DFT results

At the HSE06 level, LiTiCoSn [#216] (on the lattice of LiTiRhSn) shows a calculated bandgap energy of 1.37 eV.

According to HSE06, SrCa2Cr3Ni3P6 [#22] (at 6 GPa) has a calculated bandgap energy of 0.00 eV.

At the HISS level, BaSr2Cu4 [#71] (on the lattice of BaSr2Ag4) shows a calculated bandgap energy of 0.00 eV.

According to mBJ, ordered Mg0.25Cd0.25Hg0.5S [#160] has a calculated bandgap energy of 1.39 eV.

At the PBEsol level, Au5Cd4 [#139] (on the lattice of Au5Ag4) shows a calculated bandgap energy of 0.00 eV.

At the HSE06 level, ordered MgSn0.5Si0.5As2 [#82] shows a calculated bandgap energy of 1.91 eV.

According to HLE17, HfNb2P [Cmcm] (+1.5% biaxial strain in the (001) plane) has a calculated bandgap energy of 0.00 eV.

According to HSE03, SrSn2Se3 [#71] (+2.4% uniaxial strain along [010], other dimensions held) has a calculated bandgap energy of 0.89 eV.

According to HSE06, WZrSe4 [#35] has a calculated bandgap energy of 0.00 eV.

According to r2SCAN+rVV10, C12H14MnN4O14 [#2] (at 0.5 GPa) has a calculated bandgap energy of 0.15 eV.

According to PBEsol+D3(BJ), Ag2SiSe3 [#36] has a calculated bandgap energy of 0.43 eV.

According to r2SCAN+D3(BJ), Sn3S2Te4 [#156] (on the lattice of Zr3S2Te4) has a calculated bandgap energy of 0.00 eV.

At the PBEsol level, Sn5C4O [#71] (-1.5% biaxial strain in the (001) plane) shows a calculated bandgap energy of 0.00 eV.

At the revTPSS level, ScAuSn [P63/mmc] shows a calculated bandgap energy of 0.00 eV.

At the HSE06+D3 level, C2H4O2SSe [#7] (-3% uniaxial strain along [010]) shows a calculated bandgap energy of 4.44 eV.

According to PBEsol, Ti2Nb2C3 [C2/m] (on the lattice of W2Nb2C3) has a calculated bandgap energy of 0.00 eV.

According to PBEsol, ordered Tl2Cd0.5Hg0.5SiTe4 [#111] has a calculated bandgap energy of 0.16 eV.

At the r2SCAN level, SrAgAl3Ga3 [P4mm] (-1.5% biaxial strain in the (100) plane) shows a calculated bandgap energy of 0.00 eV.

According to PBEsol+U, SmBi2O4Cl [#123] has a calculated bandgap energy of 0.00 eV.

According to LDA, VSe2 (vanadium(IV) selenide) [#160] (at 0.5 GPa) has a calculated bandgap energy of 0.00 eV.

According to r2SCAN+SOC, Ba2Pt3CuSn4 [#115] (+4.5% uniaxial strain along [001]) has a calculated bandgap energy of 0.00 eV.

According to HSE06, OsS2Br12 [#12] (on the lattice of OsSe2Br12) has a calculated bandgap energy of 1.28 eV.

At the HSE03 level, Hf4SnS8Te2 [P3m1] shows a calculated bandgap energy of 0.00 eV.

According to B3PW91, Hf4ZrS10 [C2/m] (+4.5% shear strain between [010] and [001]) has a calculated bandgap energy of 2.08 eV.

At the PBEsol level, InGa3BP5 [R3m] (-1.5% biaxial strain in the (11-20) plane) (remark: doubtful: the gap is so narrow that the bands may be crossed or inverted) shows a calculated bandgap energy of 0.07 eV.

At the vdW-DF-C09 level, C5N4 [#161] (+2.25% shear strain between [1-100] and [11-20]) shows a calculated bandgap energy of 5.98 eV.

At the LDA level, Hf2Sn [I4/mmm] (+1.5% biaxial strain in the (001) plane) shows a calculated bandgap energy of 0.00 eV.

At the HSE03+SOC level, HfAgSi2 [P4/nmm] shows a calculated bandgap energy of 0.00 eV.

At the GLLB-SC level, beta-Al2TiO5 [Cmcm] (+1% uniaxial strain along [001]) shows a calculated bandgap energy of 5.18 eV.

According to HISS, Y5Ti3N8 [#166] has a calculated bandgap energy of 0.00 eV.

According to HSE06+D3(BJ), C2N2S2Se [#62] (+2.4% biaxial strain in the (001) plane) has a calculated bandgap energy of 3.22 eV.

According to GAM, Cd4Sn3S7 [#44] (on the lattice of Pb4Sn3S7) (remark: doubtful: a control may not isolate what it is meant to, or may not be quite as described) has a calculated bandgap energy of 0.48 eV.